Computed values

Crystal	Case	Functional	Remark	Result
oxygen interstitial close to the amorphous HfO<sub>2</sub>/amorphous InGaZnO<sub>4</sub> interface	1.1 Å into the amorphous HfO2 from interface 2, bonded to 1 Hf + 1 O + 1 Zn at charge +2, bonded to 3 Hf at charge -2	HSE06	one site in one model; this method missed its lab check	trap energy E<sub>T</sub> − E<sub>V</sub> for the 0/-2 transition, with respect to the a-InGaZnO<sub>4</sub> valence band 2.39 eV; trap level (0/-2) below E<sub>C</sub> of a-InGaZnO<sub>4</sub> 0.23 eV; trap energy E<sub>T</sub> − E<sub>V</sub> for the 0/-2 transition, with respect to the a-HfO<sub>2</sub> valence band 1.89 eV; trap level (0/-2) below E<sub>C</sub> of a-HfO<sub>2</sub> 3.66 eV
zinc oxide	S<sub>O</sub>-V<sub>Zn</sub> complex, charge 0, Cs symmetry, local vibrational mode: the highest of 4 found about its light atoms, mainly a stretch of O-S	r2SCAN	its lab check passed, but had no case like this; may lie within the host's longitudinal optical band	harmonic isotope shift for ³²S → ³⁴S at the S atom of the defect -3.6 cm^-1
amorphous In-Ga-Zn oxide (In:Ga:Zn = 3:1:1)	Zn atom (bonded to 4 O at 1.92 to 2.02 Å), defect-free, quenched sample 5	r2SCAN with semicore states	such values missed their lab check; a learned potential made the glass	⁶⁷Zn quadrupolar coupling constant C_Q -20.4 MHz
clean (110)-oriented molybdenum surface	one impact of a neutral 75 eV Ar atom, normally incident on a substrate at 0 K, aimed 0.1 Å off the center of the widest hollow among the outermost atoms, along a line 1.56 and 1.72 Å from two top-layer molybdenum atoms, depths from the outermost substrate atom, negative on the vacuum side	r2SCAN molecular dynamics	one trajectory, not a mean	projectile kinetic energy E<sub>k</sub> at time 22.1 fs 48.47 eV; projectile kinetic energy E<sub>k</sub> at time 26.4 fs 42.88 eV; projectile kinetic energy E<sub>k</sub> at time 30.4 fs 11.26 eV; projectile kinetic energy E<sub>k</sub> at time 68.8 fs 1.72 eV; projectile kinetic energy E<sub>k</sub> at time 163.4 fs 1.39 eV; projectile kinetic energy E<sub>k</sub> at time 225.9 fs 2.33 eV
rutile TiO<sub>2</sub> with 2 B_Ti and 1 V_O per 8-f.u. cell	lowest-energy arrangement identified, zero stress, space group P1, ideal rutile cell setting with a ≤ b	r2SCAN+rVV10	this method missed its lab check; the rutile cell is probably only metastable; the cell is polar, so this may be a frozen ferroelectric's response; undoped rutile TiO2 comes out much too soft	c-axis soft-mode contribution normalized to the c-axis ionic dielectric constant 0.18
NF<sub>3</sub> on a (2×1)-O overlayer at threefold hollows on W(110), θ_O = 1/2 ML	non-dissociative adsorption, θ = 0.88 nm⁻²	vdW-DF2	not checked against measurements; at best metastable, as a reacted form is lower in r2SCAN+rVV10	electronic adsorption energy ΔE<sub>ads</sub>, exothermic negative -0.19 eV
fluorinated bixbyite In2O3(111), with 3.4 F per nm²	ligand transfer F* + Hacac → acac* + HF, which hands acac to a top In atom (originally bonded to 3 O and 3 F), 1.78 nm² cell	RPBE//r2SCAN+rVV10	not checked against measurements; the ligand ends on another atom	energy change from the most tightly bound state found to the separated products 0.48 eV
S penetration into Pd(111)	1.7 × 10¹⁴ S atoms/cm², from the preferred adsorption site to the preferred site up to 2.15 Å below the surface	BEEF-vdW + harmonic transition-state theory on rescaled rev-vdW-DF2 geometries and vibrations	not checked against measurements	log₁₀(k/s⁻¹) at 200 °C -2.4; log₁₀(k/s⁻¹) at 300 °C 0.2; log₁₀(k/s⁻¹) at 400 °C 2.1